Q: What does r2SCAN+U give for ScU3O10 [P-1]?
A: The stiffness matrix element C45 is 14.7 GPa, the stiffness matrix element C46 is -34.3 GPa and the stiffness matrix element C56 is -46.7 GPa.